| Crystal | Case | Method | Remark | Energy change on moving the solute from a substitutional site in bulk NiAl to the most stable segregation site [eV] |
|---|---|---|---|---|
| Mo substituting for Ni at the Σ3 (112)[1-10] symmetric tilt grain boundary in NiAl with the CsCl structure | 1 solute atom per 0.80 nm² | GGA-PBEsol | not checked against measurements | -0.45 |